DFT results

Compound; Case; Theory; Remark; BE(Co 2p3/2) relative to the Fermi edge with single-line experimental calibration [eV]
pristine CoSi2(111) terminated by a complete Si–Co–Si triple layer; "surface Co atom (bonded to 7 Si, and to Si of the adsorbate; 0.5 Å below the adsorbate-free surface's top heavy atom) beside reacted SiH3Cl (split into SiH3 (on Co and Si) and Cl (on Co and Si)), surface coverage 0.91 nm⁻²"; RPBE ΔSCF on r2SCAN+rVV10 geometries; "its lab check passed, but had no case like this; its calibration, in a metal, may not carry over; other products may be lower"; 778.89